{"formula": "methyl-terminated OSG (SiCOH) with Me/Si ≈ 0.33 (Si₃₀C₁₀O₅₅H₃₀ cell)", "case": "reaction Si-CH3 + HBr → Si-Br + CH4 of one molecule with one Si-CH3 bond, product configuration for scission of one 1.83 Å bond selected as typical, originally with 3 O and 1 C on the attacked Si and 3 H and 1 Si on the outgoing C, whose other bonds lay at 109°, 111° and 112° to it", "xc": "r²SCAN+rVV10", "remark": "the glass is a bond-switching model", "Si–Br distance (attacked atom to the molecule's Br) [Å]": 2.19}